[r²SCAN] HfZrCo2Pt2Zn2 (P-4m2) (remark: doubtful: it includes the strain energy of another functional's geometry): energy of formation = -0.65 eV per atom
[DD-r²SCANH] BiAlBr6 (R-3): onset of strong absorption (10 per μm) = 4.033 eV, reflectance at 589 nm = 15.69 %, refractive index at 589 nm = 2.312, extinction coefficient at 589 nm = 0.000, refractive index at 193 nm = 1.270, extinction coefficient at 193 nm = 1.343
[HSE] SmBi2O4Cl (P4/mmm): computed band gap = 0.00 eV
[DSH] Ruddlesden-Popper barium orthostannate: computed band gap = 5.63 eV
[PET-OMat-S (machine-learned potential)] ScRuCuSn (F-43m): bulk modulus = 130 GPa
[PET-OMAD-S (machine-learned potential)] WAl5 (R32), +2% isotropic strain within the (10-10) plane: volume = 15.6 Å³ per atom
[r²SCAN+D3(BJ)] carbon dioxide (Pnma) (remark: doubtful): lattice constant a = 9.052 Å, lattice constant b = 5.091 Å
[HSE] PtCo5 (P-62m): net moment = 1.68 μB per atom
[DFT-LDA] ordered Sn1.5Si1.5P4 (Pm): computed band gap = 0.00 eV
[PET-OMAD-S (machine-learned potential)] CuNi2AuIn2 (Cmmm), [001] axis strained uniaxially by -1.5%: energy relative to the unstrained cell = 1.925 meV/atom, uniaxial stress, positive in tension = -2.502 GPa
[WC] AuGaSTe (Cc): hole mass (harmonic mean over directions) = 0.639 m_e
[MACE-MPA-0 (machine-learned potential)] BaSrSnO4 (Cmcm) (remark: without LO-TO splitting): top optical phonon = 699 cm⁻¹
[r²SCAN+rVV10] CaPbCl4 (C2/m): density = 3.705 g/cm³, mean distance to the nearest neighbour = 2.771 Å, lattice constant a = 13.46 Å, lattice constant b = 4.176 Å, lattice constant c = 7.345 Å, β of the conventional cell = 122.4 °
[PET-MAD-S 1.6 (machine-learned potential)] BeZn3Se2Te2 (Pmm2): bulk modulus = 55 GPa
[TPSS] Zr3Pd2NiAl3 (P-62m), [11-20] axis strained uniaxially by +0.5%: computed band gap = 0.00 eV
[r²SCAN] NiPd2Co (I4/mmm) (remark: doubtful: it relaxed to a cell whose proportions differ from the given one's by over 8%; without LO-TO splitting): top optical phonon = 252 cm⁻¹